- AlCu$_3$Li$_2$ (P$\bar{3}$m1): DFT-r2SCAN mean atomic volume 12.3 Å3/atom
- NiCeF$_6$ (R$\bar{3}$): r²SCAN+U mean atomic volume 15.0 Å3/atom
- NiLi$_2$As (P4/nmm): DFT-r2SCAN formation energy per atom -0.48 eV atom⁻¹
- oxovanadium(V) phosphate (VO(PO$_4$)) (C2): G0W0 from r²SCAN, before the exciton computed E$_g$ (G0W0, no excitonic correction) 3.61 eV
- BeF6Fr2V (Pmc21, #26): r²SCAN+U largest site-resolved magnetic moment 2.17 Bohr magnetons, volume magnetization μ$_{0M}$ 0.00 T, magnetic energy difference ΔE = E$_{other}$ − E$_{FM}$ (lowest-energy other order) -221 meV per magnetic atom
- dicalcium manganate (Ca$_2$MnO$_4$) (Cmce): r²SCAN+U computed bandgap energy 1.60 eV
- Li2MgSiSe4 (P21/c): r²SCAN+rVV10 ρ$_{calc}$ 3.29 g/cm^3, ΔE vs. competing phases 31 meV/atom, energy of cohesion 3.68 eV atom⁻¹
- CrCuSr$_2$O$_3$S (P4/nmm): DFT-r2SCAN largest site-resolved magnetic moment 2.23 Bohr magnetons, volume magnetization μ$_{0M}$ 0.00 T, magnetic energy difference ΔE = E$_{other}$ − E$_{FM}$ (lowest-energy other order) -11 meV per magnetic atom